Task: estimate the hybrid DFT (HSE06) result for orthorhombic CoPd2 [Cmcm] (spins 90° spiral).
Answer: DOS near E_F (about ±0.4 eV) 0.319 states/eV per atom, maximum site-projected spin moment 2.525 μ_B and E − E(parallel-spin start) 52.13 meV per Co atom

Task: estimate the M06 result for CdPb3SSe3 [Amm2] (Amm2 order).
Answer: median of the energy distribution of optical transitions 3.974 eV

Q: What does PET-OMat-S (machine-learned potential) give for hexagonal NaLaNiCuAs2 [P-6m2] (-1.6% biaxial strain in the (0001) plane)?
A: The E_strained − E_unstrained is 6.183 meV/atom and the mean in-plane stress σ_∥ (positive = tensile) is -3.094 GPa.

Task: estimate the DFT (r2SCAN) result for ReNiSn [P-43m] (at 15 GPa).
Answer: net spin moment 0.16 μ_B/atom

Task: estimate the DFT-LDA result for triclinic Pt2NiPdTe8 [P-1].
Answer: DOS near E_F (about ±0.4 eV) 0.461 states/eV per atom

Q: What does TASK give for rhombohedral Pt6In [R-3]?
A: The DOS near E_F (about ±0.2 eV) is 0.727 states/eV per atom.

Q: What does DFT (r2SCAN) give for trigonal In2Al4As5P [P3m1] (on the lattice of Ga2Al4As5P)?
A: The arithmetic mean of the Voigt and Reuss shear moduli is 37.70 GPa, the Hill-averaged Young's modulus is 100.1 GPa, the elastic stiffness coefficient c11 is 151.3 GPa, the elastic stiffness coefficient c12 is 75.64 GPa and the elastic stiffness coefficient c13 is 59.12 GPa.

Q: What does GW (G0W0@HSE06) give for monoclinic Au2HgSiS3Se [Cm]?
A: The absorption edge at α = 10 μm⁻¹ is 3.102 eV, the reflectivity R(λ = 589 nm) is 23.43 %, the RI at 589 nm is 2.876, the extinction coefficient at 589 nm is 0.037, the RI at 193 nm is 2.018 and the extinction coefficient at 193 nm is 1.778.

Task: estimate the DFT-LDA result for orthorhombic PbSnTe2 [Amm2].
Answer: cell volume per atom 30.9 Å³/atom

Task: estimate the TASK result for MoZr3Se6Te2 [P3m1] (at 4.5 GPa).
Answer: DOS near E_F (about ±0.4 eV) 0.268 states/eV per atom

Task: estimate the DFT (PBEsol) result for hexagonal tin ditelluride (SnTe2) [P-6m2] (remark: doubtful).
Answer: DOS near E_F (about ±0.4 eV) 0.574 states/eV per atom

Task: estimate the DFT-LDA result for orthorhombic MgGe2O5 [Cmcm].
Answer: CBM effective mass 0.30 m₀

Task: estimate the SCAN+rVV10 result for Sr4PBiS [I4mm].
Answer: cell volume per atom 34.9 Å³/atom

Q: What does EV93 give for orthorhombic Y2ScGaN4 [Pmmm] (remark: doubtful)?
A: The relative permittivity ε_r (electronic contribution, averaged over directions) is 10.95 and the mean long-wavelength refractive index is 3.309.

Task: estimate the SCAN+rVV10 result for tetragonal Au3AgIn5 [I-4m2].
Answer: reflectivity R(λ = 589 nm) 65.24 %, RI at 589 nm 2.066, extinction coefficient at 589 nm 3.791, RI at 193 nm 0.794 and extinction coefficient at 193 nm 1.587

Q: What does CHGNet 0.3.0 (machine-learned potential) give for monoclinic Fe2Te3O12 [P21/c] (remark: not the ground state; without LO-TO splitting)?
A: The highest-frequency Γ mode without LO–TO splitting is 757 cm^-1.